{"compound": "alpha-zinc phosphide", "space_group": "#137", "system": "pressurized to 20 GPa", "experimental value": "Zn3P2 (P42/nmc) at ambient pressure: band gap = 1.5 eV", "method": "HSE06", "theoretical E_g [eV]": 1.02}